Computed values

At the DFT-PBEsol level, the indium impurity atom on the (100) facet of Cu (Fm-3m, No. 225) (unreconstructed, with the step along [011], on the vicinal (9 -1 1) surface with terraces 11.4 Å wide, one In per 7.6 Å of step, with In as an adatom on the terrace) (remark: converged only to about 0.04 eV) shows a work function minus that of the bare surface of -0.20 eV.